First-principles data

According to PW91, a Hf substitutional on Sb (site 1 of 2) in a sheet of Bi<sub>2</sub>Sb<sub>2</sub>S<sub>3</sub>Te<sub>3</sub> (site fraction 1/4) (remark: doubtful: it includes the strain energy of another functional's geometry) has a substitutional energy of -2.53 eV.